LaYTa₂O₈ (space group P2), +1.2% shear strain between [010] and [001] / DFT-HSE06 / average nearest-neighbor distance 1.987 Å / shortest Y nearest-neighbour distance 2.283 Å / distance from Y to its farthest first-shell neighbor 2.692 Å
C6Cl2N2S4 (space group P21/c), +2.4% biaxial strain in the (001) plane / r2SCAN+D3(BJ) (remark: doubtful) / orientationally averaged effective hole mass (harmonic average) 3.452 m₀
Fe₅Sn (space group Cmmm) / DFT-r2SCAN / magnetic moment per atom 2.23 μB per atom
RbNaAg₂Te₂ (space group P3̄m1) / TASK / orientationally averaged effective hole mass (harmonic average) 0.256 m₀
Cr₄Fe₃Ni (space group P4̄m2) / DFT-r2SCAN (remark: doubtful) / magnetic moment per atom 0.51 μB per atom
SbTaO₄ (space group Cmc2₁) / SevenNet-l3i5 (machine-learned potential) (remark: doubtful) / min. optical phonon freq. at Γ (imag. as negative) -73.63 cm-1
MoFe₄Au (space group F4̄3m), +1% biaxial strain in the (001) plane / DFT-r2SCAN (remark: doubtful) / calculated band gap 0.00 eV
YbFCl (space group P4/nmm), at 6 GPa / DFT-PBEsol / onset of the high-absorption region (α ≥ 10/μm) 7.251 eV / optical reflectivity at a wavelength of 589 nm 10.22 % / index of refraction n for 589 nm light 1.940 / extinction coefficient at 589 nm 0.000 / index of refraction n for 193 nm light 2.346 / extinction coefficient at 193 nm 0.014
BaFeSb₂O₆ (space group R3) / vdW-DF-C09 (remark: doubtful: it relaxed to a cell whose proportions differ from the given one's by over 8%) / magnetic moment per atom 0.40 μB per atom
PuGe₂ (space group P6/mmm) / DFT (LDA) (remark: not the ground state) / min. optical phonon freq. at Γ (imag. as negative) -26.33 cm-1
LaYLu₂O₆ (space group P4/mmm) / ωB97X / calculated band gap 7.80 eV
Y2Zn2Cu (space group C2/m), on the lattice of La2Zn2Cu / HISS / density of states within about 0.2 eV of the Fermi energy 0.537 states/eV per atom